Relaxed structures from a DFT study of interstitial H in amorphous In-Hf-Zn oxide (In:Hf:Zn = 3:1:2)

They can include metastable forms and reference structures, such as a clean host or a free molecule. Learned potentials proposed many of the starting structures, and made any amorphous part.

A periodic cell (HHf10In30O85Zn20, charge +1), relaxed in HSE06:
146
Lattice="12.2257 0 0 0 12.2257 0 0 0 12.2257" pbc="T T T"
Hf 6.842 0.604 0.06
Zn 11.482 2.047 0.055
O 10.64 3.837 0.119
O 4.735 7.978 0.313
In 3.079 6.651 0.433
In 6.311 6.59 0.485
Zn 9.338 6.537 0.577
O 4.721 5.126 0.744
O 7.955 5.179 0.66
In 2.888 2.941 0.834
O 10.516 9.418 0.771
O 8.789 11.755 0.781
In 0.068 4.716 0.889
O 2.904 0.759 1.005
In 8.27 9.75 1.097
O 8.219 2.096 1.214
O 0.87 2.49 1.179
In 2.327 9.739 1.202
O 11.358 0.481 1.344
O 2.047 5.027 1.289
O 11.184 6.604 1.298
O 6.092 0.412 1.905
O 4.173 10.215 2.096
Hf 1.029 0.624 2.219
O 2.708 7.874 2.216
O 0.783 10.751 2.151
In 9.525 0.845 2.325
In 8.561 4.021 2.267
O 6.237 7.022 2.515
Zn 4.812 8.403 2.467
Zn 4.977 4.67 2.617
Zn 11.247 9.948 2.592
In 4.247 12.212 2.602
O 3.481 3.182 2.853
O 12.086 4.521 3.022
O 7.991 9.421 3.078
Zn 6.615 1.737 3.219
O 6.668 3.744 3.245
O 9.765 2.734 3.27
O 9.152 5.883 3.32
In 1.954 4.639 3.41
In 11.177 6.419 3.387
O 2.468 0.073 3.62
O 10.124 11.35 3.608
In 7.798 7.42 3.754
O 3.735 5.632 3.915
O 10.912 8.44 3.911
O 0.287 1.466 3.953
In 2.558 7.602 4.232
O 8.037 0.717 4.254
O 5.01 1.249 4.283
In 11.354 3.122 4.455
O 0.777 6.492 4.541
O 4.615 8.075 4.506
Hf 8.222 10.858 4.597
Zn 11.222 0.07 4.912
In 3.826 2.781 5.017
Zn 7.11 4.37 4.982
Zn 2.138 11.004 4.958
O 6.311 10.996 5.066
O 1.912 3.701 5.316
O 1.516 9.157 5.291
O 6.956 6.31 5.397
Zn 5.281 9.475 5.524
O 8.276 8.762 5.58
In 4.755 6.245 5.705
In 11.874 8.328 5.698
H 9.206 8.532 5.71
Zn 1.378 1.438 5.903
O 10.502 1.679 5.886
O 5.248 4.111 5.909
O 11.372 4.607 5.919
O 0.575 11.8 5.872
In 5.044 0.126 6.093
Hf 8.43 1.437 6.211
O 8.39 3.539 6.18
O 3.688 10.49 6.158
O 8.984 11.542 6.307
O 2.866 6.891 6.363
O 3.263 1.242 6.471
In 1.139 5.417 6.497
O 9.622 6.891 6.761
O 6.493 1.445 6.944
Hf 7.5 7.326 7.148
In 2.603 8.898 7.148
Hf 9.836 4.799 7.187
O 6.073 8.737 7.165
O 10.915 9.432 7.31
O 0.237 7.234 7.353
Zn 0.069 10.876 7.479
Zn 11.328 1.811 7.679
O 0.983 2.164 7.695
In 6.235 4.133 7.749
O 5.546 6.225 7.779
O 7.936 5.358 8.043
Zn 2.923 0.002 8.156
O 8.623 1.13 8.219
O 4.876 11.918 8.232
O 1.797 10.53 8.323
O 1.747 4.794 8.431
Zn 5.673 10.163 8.404
In 9.39 11.298 8.384
O 11.284 12.21 8.405
O 10.426 3.324 8.522
Hf 10.674 7.786 8.535
O 10.816 5.759 8.714
O 8.457 7.894 8.946
O 7.344 11.093 8.965
Hf 6.481 0.877 9.094
O 2.833 8.123 9.08
O 5.726 2.926 9.252
Hf 1.798 2.93 9.363
In 4.74 7.138 9.539
In 1.534 6.481 9.648
O 2.183 0.862 9.791
Zn 9.43 1.981 9.806
O 12.201 8.179 9.841
Zn 0.25 0.294 9.972
O 5.671 8.935 9.964
In 8.182 5.971 10.084
O 9.687 10.147 10.164
Hf 10.915 4.501 10.346
In 1.687 9.648 10.285
O 0.217 3.115 10.396
O 8.868 3.989 10.417
In 7.716 9.449 10.383
O 7.815 1.256 10.636
O 6.197 5.845 10.613
O 3.378 5.996 10.633
O 5.367 0.382 10.828
O 10.77 0.97 10.856
O 10.003 6.532 10.94
O 3.132 3.144 11.006
In 5.023 4.013 11.049
O 0.332 10.97 11.131
O 0.262 5.734 11.151
Zn 3.443 0.254 11.282
O 3.192 10.501 11.536
Zn 4.989 9.762 11.749
In 10.61 11.284 11.834
Zn 7.829 3.286 11.866
In 11.687 7.848 11.884
O 1.552 8.259 12.032
O 6.76 10.561 12.024
O 6.018 2.65 12.218
O 7.951 7.974 12.2

A periodic cell (HHf10In30O85Zn20, charge -1), relaxed in r2SCAN:
146
Lattice="12.2257 0 0 0 12.2257 0 0 0 12.2257" pbc="T T T"
Hf 6.859 0.64 0.089
O 10.643 3.875 0.122
Zn 11.41 2.062 0.164
In 3.155 6.671 0.439
O 4.815 8.023 0.394
In 6.375 6.607 0.533
Zn 9.402 6.647 0.477
O 8.058 5.25 0.593
In 2.906 2.909 0.823
O 4.777 5.166 0.783
O 10.517 9.437 0.803
O 8.759 11.781 0.82
In 0.111 4.731 0.862
O 2.909 0.728 1.02
O 8.321 2.11 1.091
In 8.247 9.776 1.121
O 0.871 2.45 1.171
O 2.095 5.01 1.263
O 11.181 6.558 1.323
In 2.374 9.762 1.302
O 11.315 0.473 1.412
O 6.112 0.574 1.942
In 8.673 3.973 2.122
Hf 1.014 0.576 2.228
O 2.782 7.872 2.21
O 4.239 10.248 2.169
O 0.722 10.697 2.207
In 9.45 0.79 2.41
O 6.463 7.118 2.544
Zn 5.011 8.481 2.523
In 4.279 0.037 2.636
Zn 5.04 4.592 2.628
Zn 11.142 9.879 2.65
O 3.506 3.146 2.842
O 12.068 4.436 2.972
O 7.727 9.625 3.069
O 6.761 3.772 3.227
Zn 6.603 1.826 3.348
O 9.734 2.667 3.305
In 1.968 4.633 3.399
In 11.183 6.308 3.515
O 10.215 8.169 3.497
O 2.465 0.042 3.622
O 9.126 5.564 3.579
In 8.087 7.554 3.738
O 10.062 11.285 3.676
O 3.823 5.586 3.896
O 0.275 1.397 3.967
In 2.665 7.538 4.203
O 7.979 0.721 4.31
O 4.989 1.272 4.333
In 11.365 3.09 4.447
O 0.925 6.358 4.408
O 4.698 8.089 4.505
Zn 7.624 4.628 4.744
Hf 8.093 10.811 4.699
Zn 11.21 12.211 4.949
H 0.597 9.055 5.015
Zn 2.182 11.068 5.046
In 3.823 2.837 5.062
O 1.579 9.167 5.096
O 6.195 10.998 5.188
O 1.861 3.656 5.305
O 7.086 6.406 5.393
O 8.366 8.884 5.604
In 4.88 6.23 5.681
In 10.617 8.713 5.684
Zn 5.136 9.468 5.674
O 11.367 4.705 5.823
Zn 1.349 1.472 5.891
O 10.517 1.684 5.89
O 5.252 4.127 5.889
O 0.569 11.793 5.946
In 5.013 0.177 6.163
Hf 8.445 1.447 6.231
O 8.402 3.579 6.222
O 2.93 6.883 6.323
O 3.555 10.446 6.332
O 8.988 11.602 6.352
O 3.216 1.24 6.496
In 1.155 5.525 6.479
O 9.768 6.984 6.838
O 6.493 1.507 6.965
Hf 7.595 7.482 7.09
Hf 9.91 4.842 7.196
In 2.241 8.745 7.21
O 6.116 8.814 7.24
Zn 12.178 10.835 7.507
In 6.419 4.092 7.593
Zn 11.319 1.794 7.689
O 0.958 2.173 7.684
O 5.646 6.254 7.744
O 0.535 7.338 7.65
O 10.665 9.557 7.772
O 8.048 5.446 8.004
Zn 2.856 12.121 8.124
O 8.618 1.175 8.249
O 4.839 11.983 8.286
O 1.855 4.756 8.375
O 1.669 10.505 8.376
O 11.277 0.025 8.47
O 10.449 3.343 8.499
Zn 5.609 10.221 8.457
In 9.379 11.284 8.457
O 11.017 5.736 8.669
Hf 10.698 7.768 8.784
O 8.454 7.951 8.985
O 7.306 11.149 8.986
Hf 6.48 0.943 9.12
O 5.83 3.018 9.229
O 2.877 8.17 9.16
Hf 1.828 2.923 9.32
In 4.774 7.16 9.459
In 1.554 6.485 9.573
O 2.192 0.843 9.768
Zn 9.462 1.987 9.82
Zn 0.259 0.327 10.012
O 12.171 8.337 10.019
O 5.638 8.985 10.004
In 8.156 6 10.053
Hf 10.954 4.509 10.324
O 9.602 10.279 10.35
O 0.255 3.162 10.369
O 8.902 4.023 10.383
In 7.675 9.491 10.412
In 1.697 9.693 10.36
O 6.203 5.92 10.634
O 3.436 5.971 10.619
O 7.822 1.306 10.656
O 10.043 6.622 10.785
O 5.369 0.459 10.853
O 10.787 1.036 10.903
O 3.154 3.107 10.987
In 5.004 4.095 11.003
O 0.291 5.779 11.138
Zn 3.45 0.283 11.27
O 0.384 11.068 11.253
O 3.214 10.545 11.597
Zn 7.801 3.303 11.767
Zn 4.984 9.783 11.79
In 10.623 11.332 11.909
In 11.787 7.909 12.034
O 1.635 8.289 12.097
O 6.716 10.631 12.07
O 6.016 2.735 12.216
O 7.987 8.023 12.173

A periodic cell (HHf10In30O85Zn20, charge -1), relaxed in HSE06:
146
Lattice="12.2257 0 0 0 12.2257 0 0 0 12.2257" pbc="T T T"
Hf 6.858 0.654 0.086
O 10.676 3.878 0.1
Zn 11.43 2.064 0.158
In 3.163 6.668 0.444
O 4.817 8.01 0.389
In 6.386 6.613 0.537
Zn 9.402 6.631 0.462
O 8.062 5.244 0.634
In 2.879 2.905 0.824
O 4.79 5.18 0.785
O 10.519 9.448 0.795
O 8.76 11.788 0.823
In 0.11 4.754 0.858
O 2.899 0.731 1.023
O 8.307 2.115 1.117
In 8.245 9.786 1.114
O 0.87 2.447 1.188
O 2.088 5.016 1.265
O 11.192 6.567 1.305
In 2.373 9.753 1.299
O 11.32 0.472 1.411
O 6.077 0.577 1.925
Hf 1.013 0.572 2.238
In 8.632 3.969 2.168
O 2.794 7.869 2.212
O 4.224 10.252 2.16
O 0.731 10.694 2.191
In 9.461 0.794 2.399
O 6.491 7.161 2.53
Zn 4.993 8.475 2.525
In 4.261 0.033 2.63
Zn 5.02 4.579 2.623
Zn 11.132 9.888 2.649
O 3.491 3.154 2.831
O 12.068 4.449 2.969
O 7.76 9.644 3.062
Zn 6.591 1.807 3.344
O 9.751 2.666 3.285
O 6.743 3.766 3.252
In 1.965 4.633 3.399
In 11.179 6.312 3.498
O 10.205 8.148 3.472
O 2.459 0.022 3.623
O 9.123 5.563 3.596
In 8.097 7.565 3.739
O 10.064 11.306 3.673
O 3.815 5.585 3.902
O 0.282 1.411 3.976
In 2.656 7.525 4.201
O 7.979 0.729 4.313
O 4.969 1.277 4.328
In 11.361 3.095 4.437
O 0.916 6.354 4.403
O 4.677 8.085 4.512
Hf 8.096 10.822 4.695
Zn 7.598 4.639 4.768
H 0.61 9.043 5.023
Zn 11.204 12.224 4.964
In 3.828 2.844 5.068
O 1.585 9.147 5.104
Zn 2.177 11.054 5.062
O 6.193 11.006 5.183
O 1.887 3.673 5.3
O 7.064 6.421 5.393
O 8.372 8.881 5.587
In 4.866 6.238 5.687
In 10.622 8.717 5.678
Zn 5.133 9.473 5.669
O 11.383 4.678 5.841
Zn 1.358 1.462 5.89
O 10.513 1.695 5.887
O 5.24 4.138 5.907
O 0.566 11.788 5.951
In 5.026 0.188 6.158
Hf 8.445 1.449 6.239
O 8.4 3.579 6.221
O 2.919 6.877 6.318
O 3.548 10.427 6.35
O 8.988 11.606 6.351
O 3.229 1.235 6.481
In 1.159 5.518 6.478
O 9.761 6.977 6.833
O 6.497 1.498 6.965
Hf 7.605 7.488 7.081
Hf 9.905 4.834 7.191
In 2.241 8.728 7.219
O 6.132 8.816 7.223
Zn 12.173 10.828 7.516
In 6.385 4.128 7.616
Zn 11.328 1.801 7.684
O 0.969 2.172 7.682
O 0.546 7.319 7.67
O 5.624 6.261 7.756
O 10.652 9.553 7.788
O 8.034 5.445 7.992
Zn 2.869 12.097 8.12
O 8.614 1.169 8.252
O 4.852 11.979 8.272
O 1.862 4.753 8.371
Zn 5.633 10.216 8.449
O 1.665 10.481 8.381
O 11.268 0.027 8.464
O 10.441 3.339 8.501
In 9.379 11.283 8.456
O 10.998 5.73 8.662
Hf 10.708 7.76 8.779
O 8.455 7.946 8.986
O 7.312 11.15 8.99
Hf 6.484 0.944 9.116
O 5.816 3.027 9.222
O 2.876 8.153 9.163
Hf 1.84 2.918 9.314
In 4.779 7.158 9.481
In 1.57 6.469 9.573
O 2.2 0.841 9.76
Zn 9.463 1.981 9.82
Zn 0.258 0.318 10.004
In 8.164 6.001 10.031
O 12.161 8.34 10.029
O 5.65 8.975 9.998
O 0.264 3.155 10.348
Hf 10.966 4.51 10.317
O 8.912 4.043 10.387
In 7.679 9.493 10.414
In 1.689 9.68 10.364
O 9.58 10.309 10.358
O 6.222 5.911 10.642
O 3.445 5.978 10.629
O 7.818 1.317 10.655
O 10.04 6.622 10.778
O 5.373 0.461 10.852
O 10.792 1.034 10.908
O 3.159 3.117 11.003
In 5.011 4.091 11.018
O 0.3 5.775 11.118
O 0.371 11.054 11.234
Zn 3.451 0.27 11.269
O 3.207 10.529 11.592
Zn 7.828 3.316 11.784
Zn 4.988 9.774 11.787
In 10.622 11.337 11.903
In 11.784 7.927 12.032
O 1.627 8.287 12.108
O 6.724 10.627 12.066
O 6.034 2.745 12.204
O 7.992 8.031 12.179

A periodic cell (HHf10In30O85Zn20, charge -1), relaxed in r2SCAN:
146
Lattice="12.2257 0 0 0 12.2257 0 0 0 12.2257" pbc="T T T"
Hf 6.841 0.615 0.068
Zn 11.425 2.078 0.126
O 10.612 3.876 0.186
In 3.082 6.676 0.448
O 4.739 8.018 0.361
O 7.904 5.171 0.482
In 6.306 6.613 0.497
Zn 9.344 6.556 0.734
In 2.958 2.98 0.848
O 4.714 5.129 0.756
O 10.521 9.468 0.75
O 8.783 11.794 0.779
In 0.1 4.722 0.922
O 2.94 0.788 1.017
O 0.896 2.514 1.143
In 8.299 9.773 1.084
O 8.246 2.116 1.155
In 2.373 9.763 1.232
O 2.085 5.039 1.32
O 11.312 6.628 1.313
O 11.323 0.535 1.411
O 6.101 0.472 1.916
In 8.566 4.044 2.138
O 4.23 10.235 2.122
O 0.814 10.844 2.057
Hf 1.038 0.682 2.221
O 2.748 7.902 2.258
In 9.454 0.854 2.407
Zn 4.841 8.409 2.515
Zn 11.301 10.082 2.542
In 4.252 0.015 2.634
Zn 5.034 4.747 2.647
O 6.202 6.956 2.56
O 9.1 6.074 2.826
O 3.49 3.163 2.877
O 12.05 4.496 3.031
O 7.9 9.453 3.026
O 6.701 3.753 3.223
Zn 6.625 1.754 3.273
O 9.658 2.795 3.34
In 11.208 6.488 3.398
In 1.968 4.649 3.451
O 2.448 0.067 3.647
O 10.079 11.357 3.639
O 11.099 8.617 3.718
In 7.807 7.456 3.774
O 0.258 1.485 3.946
O 3.821 5.578 3.964
O 8.012 0.704 4.271
O 5.015 1.241 4.305
In 2.554 7.661 4.289
In 11.319 3.15 4.471
O 0.989 6.32 4.46
O 4.641 8.08 4.537
Hf 8.207 10.686 4.687
Zn 11.211 0.066 4.904
In 3.857 2.804 5.037
Zn 7.151 4.32 4.977
Zn 2.074 10.971 4.966
H 10.637 6.6 5.087
O 6.292 10.964 5.118
O 1.344 9.147 5.292
O 1.916 3.628 5.352
O 7.054 6.253 5.425
O 8.214 8.741 5.521
Zn 5.244 9.454 5.639
In 4.8 6.233 5.725
In 11.524 8.329 5.703
Zn 1.384 1.511 5.888
O 10.488 1.676 5.889
O 5.317 4.074 5.921
O 0.564 11.862 5.894
In 5.004 0.09 6.106
O 11.432 4.507 6.068
Hf 8.416 1.416 6.199
O 3.605 10.451 6.175
O 8.389 3.549 6.272
O 8.992 11.551 6.331
O 2.897 6.893 6.402
O 3.254 1.241 6.499
In 1.153 5.465 6.49
O 6.486 1.398 6.944
O 9.692 6.954 6.963
Hf 7.61 7.444 7.075
In 2.348 8.841 7.168
Hf 9.884 4.834 7.287
O 0.3 7.373 7.342
O 6.087 8.759 7.267
O 10.858 9.505 7.43
Zn 0.039 10.923 7.483
Zn 11.326 1.84 7.66
O 0.983 2.147 7.73
In 6.349 4.167 7.753
O 5.545 6.208 7.76
Zn 2.88 0.02 8.149
O 7.995 5.433 8.101
O 8.616 1.144 8.233
O 4.84 11.932 8.26
O 11.275 0.035 8.439
O 1.759 4.804 8.433
O 1.747 10.571 8.352
In 9.397 11.286 8.389
Zn 5.614 10.191 8.46
O 10.454 3.336 8.572
Hf 10.641 7.844 8.653
O 10.942 5.793 8.785
O 8.442 7.947 9.002
O 7.332 11.11 8.983
Hf 6.484 0.893 9.085
O 2.812 8.154 9.109
O 5.769 2.945 9.249
Hf 1.791 2.952 9.379
In 4.736 7.168 9.468
In 1.526 6.492 9.663
O 2.191 0.879 9.816
Zn 9.442 1.998 9.802
O 0.007 8.212 9.889
Zn 0.257 0.349 9.986
O 5.628 8.971 10.012
In 8.176 6.023 10.176
O 9.704 10.141 10.184
In 1.697 9.688 10.316
O 0.22 3.138 10.433
O 8.878 4.006 10.402
Hf 10.922 4.522 10.401
In 7.694 9.467 10.394
O 7.814 1.295 10.644
O 6.16 5.901 10.59
O 3.394 6.011 10.635
O 5.37 0.395 10.826
O 10.771 1.02 10.884
O 3.136 3.161 10.995
In 5.013 4.072 11.02
O 10.021 6.571 11.012
O 0.341 11.029 11.15
O 0.291 5.735 11.188
Zn 3.456 0.299 11.294
O 3.21 10.547 11.56
Zn 7.767 3.271 11.782
Zn 4.99 9.792 11.785
In 10.608 11.33 11.841
In 11.702 7.882 11.929
O 6.752 10.601 12.037
O 1.587 8.289 12.062
O 5.966 2.661 12.216
O 7.946 7.987 12.2

A periodic cell (HHf10In30O85Zn20, charge -1), relaxed in HSE06:
146
Lattice="12.2257 0 0 0 12.2257 0 0 0 12.2257" pbc="T T T"
O 5.989 2.656 0.001
Hf 6.847 0.614 0.071
Zn 11.431 2.071 0.125
O 10.629 3.861 0.181
O 4.729 7.997 0.326
In 6.31 6.617 0.503
In 3.078 6.672 0.462
O 7.881 5.145 0.577
O 10.515 9.467 0.709
In 2.908 2.98 0.847
O 4.723 5.139 0.767
Zn 9.33 6.503 0.757
O 8.787 11.787 0.783
In 0.08 4.734 0.941
O 2.926 0.801 1.011
In 8.302 9.762 1.068
O 8.227 2.107 1.202
O 0.881 2.515 1.162
In 2.358 9.752 1.207
O 2.069 5.041 1.326
O 11.294 6.622 1.322
O 11.325 0.53 1.413
O 6.076 0.456 1.906
O 0.829 10.855 2.023
O 4.207 10.245 2.086
Hf 1.035 0.681 2.225
In 8.524 4.033 2.224
O 2.75 7.907 2.251
In 9.466 0.846 2.401
O 6.237 7.056 2.533
Zn 4.829 8.43 2.502
Zn 11.299 10.099 2.491
In 4.235 0.015 2.614
Zn 5.001 4.672 2.639
O 3.475 3.166 2.867
O 9.101 6.057 2.901
O 12.058 4.512 3.049
O 7.981 9.46 3.021
Zn 6.621 1.72 3.273
O 9.692 2.78 3.32
O 6.676 3.733 3.278
In 11.21 6.496 3.408
In 1.971 4.656 3.459
O 2.451 0.061 3.633
O 10.1 11.365 3.643
O 11.227 8.624 3.662
In 7.809 7.468 3.782
O 0.269 1.499 3.956
O 3.832 5.57 3.966
O 8.029 0.704 4.272
O 4.997 1.243 4.301
In 2.56 7.657 4.278
In 11.317 3.152 4.474
O 1.009 6.322 4.464
O 4.619 8.088 4.537
Hf 8.227 10.696 4.681
Zn 11.227 0.08 4.91
In 3.858 2.802 5.045
Zn 7.106 4.324 5.04
Zn 2.109 10.998 4.992
H 10.686 6.693 5.11
O 6.309 10.982 5.095
O 1.417 9.153 5.321
O 1.937 3.643 5.353
O 6.995 6.269 5.427
O 8.198 8.736 5.508
In 11.638 8.374 5.637
Zn 5.288 9.458 5.605
In 4.775 6.247 5.73
Zn 1.389 1.519 5.896
O 10.5 1.672 5.896
O 0.582 11.862 5.895
O 5.282 4.083 5.971
In 5.028 0.1 6.104
O 11.421 4.504 6.066
Hf 8.426 1.419 6.201
O 8.433 3.537 6.218
O 3.653 10.462 6.179
O 8.994 11.551 6.337
O 2.885 6.91 6.403
O 3.265 1.234 6.484
In 1.139 5.465 6.49
O 6.497 1.391 6.943
O 9.637 6.885 6.926
Hf 7.603 7.439 7.065
O 6.089 8.763 7.25
In 2.466 8.878 7.168
Hf 9.85 4.799 7.275
O 0.234 7.319 7.303
O 10.897 9.49 7.344
Zn 0.055 10.921 7.483
Zn 11.334 1.845 7.67
O 0.994 2.16 7.737
In 6.233 4.231 7.828
O 5.479 6.235 7.791
O 7.941 5.402 8.087
Zn 2.894 0.033 8.157
O 8.612 1.149 8.235
O 1.77 10.56 8.348
O 4.849 11.939 8.254
O 11.278 0.027 8.43
O 1.749 4.823 8.437
Zn 5.632 10.192 8.449
In 9.387 11.32 8.393
Hf 10.697 7.807 8.523
O 10.44 3.324 8.584
O 10.882 5.775 8.79
O 8.471 7.941 8.986
O 7.326 11.118 8.978
Hf 6.481 0.892 9.088
O 2.8 8.145 9.108
O 5.722 2.939 9.262
Hf 1.795 2.966 9.385
In 4.729 7.171 9.528
In 1.53 6.487 9.685
O 2.196 0.897 9.816
Zn 9.429 2.004 9.812
O 12.207 8.184 9.869
Zn 0.256 0.351 9.98
O 5.642 8.965 10
In 8.192 6.036 10.14
O 9.665 10.212 10.181
In 1.671 9.671 10.309
O 0.226 3.141 10.428
O 8.866 4.019 10.418
Hf 10.912 4.521 10.412
In 7.703 9.464 10.379
O 7.806 1.294 10.646
O 6.18 5.875 10.601
O 3.381 6.026 10.657
O 5.373 0.39 10.836
O 10.773 1.018 10.884
O 3.137 3.186 11.015
In 5.028 4.051 11.064
O 10 6.504 11.071
O 0.321 11.015 11.115
O 0.284 5.733 11.191
Zn 3.454 0.281 11.293
O 3.195 10.526 11.54
Zn 7.799 3.287 11.834
Zn 4.992 9.786 11.779
In 10.597 11.331 11.819
In 11.67 7.847 11.905
O 6.765 10.587 12.029
O 1.554 8.281 12.056
O 7.943 7.981 12.185

A periodic cell (HHf10In30O85Zn20, charge -1), relaxed in r2SCAN:
146
Lattice="12.2257 0 0 0 12.2257 0 0 0 12.2257" pbc="T T T"
Hf 6.863 0.662 0.049
O 10.609 3.864 0.149
Zn 11.337 2.046 0.171
In 6.389 6.648 0.618
In 3.193 6.73 0.621
Zn 9.38 6.8 0.645
O 8.075 5.309 0.688
O 10.779 9.45 0.724
In 2.882 2.971 0.8
O 4.808 5.234 0.849
O 4.892 8.169 0.767
O 8.803 11.699 0.773
In 0.107 4.695 0.918
O 2.87 0.803 1.008
O 8.314 2.076 1.067
O 0.838 2.514 1.129
In 8.14 9.755 1.173
O 2.113 5.006 1.316
In 2.329 9.763 1.261
O 11.327 0.49 1.439
O 11.266 6.539 1.362
O 5.997 0.608 1.844
In 8.687 3.966 2.161
O 2.341 7.866 2.213
Hf 0.992 0.714 2.291
O 9.001 8.087 2.251
O 0.844 10.843 2.254
In 9.435 0.725 2.393
O 3.954 10.341 2.434
In 4.179 0.145 2.638
Zn 4.999 4.507 2.646
Zn 5.281 8.978 2.643
Zn 11.35 9.987 2.569
O 3.501 3.112 2.861
H 9.757 8.299 2.868
O 7.05 9.973 2.935
O 12.09 4.417 3.039
O 6.75 3.703 3.187
Zn 6.614 1.74 3.294
O 9.704 2.605 3.298
In 1.975 4.661 3.468
In 11.167 6.292 3.472
In 7.481 7.095 3.474
O 9.161 5.543 3.62
O 10.002 11.161 3.591
O 2.428 0.223 3.751
O 11.035 8.392 3.795
O 3.831 5.636 3.869
O 0.319 1.56 4.005
In 2.62 7.658 4.201
O 7.958 0.645 4.258
O 5.025 1.193 4.355
O 4.768 8.069 4.368
In 11.271 3.099 4.49
O 0.865 6.379 4.521
Hf 8.053 10.636 4.592
Zn 2.034 10.927 4.837
Zn 7.314 4.379 4.891
In 3.842 2.75 5.089
Zn 10.9 12.069 5.141
O 8.221 8.717 5.245
O 1.36 9.13 5.236
O 2.015 3.764 5.392
O 6.966 6.256 5.489
O 6.366 10.89 5.57
In 4.789 6.14 5.747
In 11.611 8.363 5.749
Zn 5.219 9.343 5.667
Zn 1.334 1.36 5.816
O 5.385 4.015 5.787
O 0.445 11.752 5.815
O 10.443 1.68 5.907
O 11.388 4.599 5.967
O 3.598 10.394 6.112
In 4.942 0.045 6.15
Hf 8.362 1.384 6.194
O 9.124 11.547 6.222
O 8.355 3.516 6.308
O 2.922 6.957 6.273
O 3.202 1.203 6.534
In 1.185 5.499 6.512
O 9.899 6.991 6.687
Hf 7.84 7.547 6.848
O 6.449 1.392 6.957
In 2.364 8.846 7.143
Hf 9.861 4.837 7.227
O 6.089 8.517 7.275
O 0.367 7.413 7.371
O 10.899 9.531 7.443
Zn 0.095 10.951 7.521
O 0.982 2.193 7.649
Zn 11.328 1.864 7.652
In 6.368 4.125 7.668
O 5.096 5.807 7.863
O 7.972 5.581 7.964
Zn 2.904 0.029 8.21
O 8.618 1.094 8.197
In 9.433 11.261 8.328
O 4.843 11.858 8.295
O 11.302 0.065 8.44
Zn 5.691 10.109 8.369
O 1.796 10.577 8.353
O 10.396 3.344 8.55
O 1.756 4.87 8.473
O 10.881 5.801 8.72
Hf 10.755 7.851 8.676
O 8.581 8.026 8.832
O 7.354 11.073 8.911
Hf 6.468 0.902 9.079
O 2.871 8.147 9.075
O 5.831 2.947 9.231
Hf 1.777 2.976 9.325
In 4.802 7.139 9.403
O 2.196 0.921 9.825
Zn 9.458 1.951 9.771
In 1.654 6.51 9.792
O 0.07 8.229 9.909
Zn 0.259 0.386 10.016
O 5.651 8.948 10.001
In 8.192 6.176 10.062
O 9.745 10.179 10.159
In 1.758 9.703 10.313
O 0.193 3.165 10.356
O 8.849 4.153 10.383
Hf 10.899 4.557 10.38
In 7.738 9.517 10.368
O 7.826 1.294 10.602
O 6.233 5.969 10.675
O 5.358 0.492 10.832
O 3.504 6.11 10.783
O 10.764 0.996 10.902
O 10.062 6.685 10.927
O 3.131 3.247 10.96
In 5.028 4.147 10.985
O 0.286 5.745 11.2
O 0.429 11.067 11.162
Zn 3.46 0.29 11.31
O 3.263 10.541 11.618
Zn 5.026 9.742 11.739
Zn 7.826 3.376 11.783
In 10.655 11.262 11.836
In 11.828 7.837 11.986
O 7.875 8.076 12.009
O 1.705 8.272 11.977
O 6.722 10.67 12.004
O 6.039 2.798 12.189
